First-principles data

orthorhombic La3Zn11 [Immm] by r2SCAN meta-GGA => C11 135 GPa, C12 54.0 GPa, C13 34.1 GPa, C22 107 GPa, C23 55.9 GPa, C33 111 GPa
NaTl2Cu2F6 [C2/m] by r2SCAN meta-GGA => Cu spin moment magnitude (with SOC) 0.40 Bohr magnetons, net spin magnetic moment including spin–orbit interaction 1.00 μB per formula unit
orthorhombic Ta3Ni2Pt3 [Immm] by r2SCAN meta-GGA => CIE L* 81, CIELAB a* (+ red, − green) -2, yellowness (b*) 4, CIE 1976 a,b chroma 5
tetragonal AgPbPuCl6 [P4_2nm] by r2SCAN+rVV10 => volume per atom 30 Å³/atom
monoclinic La3YS4 [C2/m] by r2SCAN meta-GGA => CIE L* 69, CIELAB a* (+ red, − green) 19, yellowness (b*) 22, CIE 1976 a,b chroma 29
tetragonal ordered Ba2.5Ca0.5Mg2 [P4/mmm] by r2SCAN meta-GGA => formation energy from the elements 0.0 eV atom⁻¹
trigonal TlAgNpBr6 [P-31c] by r2SCAN+U => distance between the nearest neptunium and bromine atoms 2.78 Å, distance between the nearest silver and bromine atoms 2.88 Å, distance between the nearest thallium and bromine atoms 3.30 Å
orthorhombic lithium disilicate [Ccc2] by r2SCAN shifted to the HSE06 gap => photon energy at which the direct absorption coefficient reaches 1 μm⁻¹ 7.49 eV, calculated onset energy in excess of the band gap Eg 0.36 eV, photon energy at which the direct absorption coefficient reaches 10 μm⁻¹ 8.98 eV, α_direct at λ = 589 nm 0.00 per μm, η_max of an ideal 0.5 μm thick solar cell (direct transitions only) 0.0 %